First-principles data

amorphous SiO2 slab with an areal density of 4.1 OH per nm², etch step (*O)3Si(OH) + HF(g) + HF(g) → (*O)3SiF + HF(g) + H2O(g) (HF replacing OH, with a second HF as the proton's relay), site with one Si atom initially bonded to four O atoms (1.59, 1.61, 1.64, 1.65 Å), 1.45 nm² surface cell; ωB97M-V//r²SCAN+rVV10 with a CCSD(T) cluster correction (remark: not checked against measurements; one patch of a glass that a learned potential made; one site of one small amorphous model; the surface is metastable, as it has a lower form); co-adsorption energy of both molecules before reaction (negative if bound): -1.24 eV; overall reaction energy, separated reactants to separated products: -0.19 eV; energy of reaction from the isolated reactants to the adsorbed products, without desorption: -0.91 eV; desorption energy (E_des) of both product molecules: 0.73 eV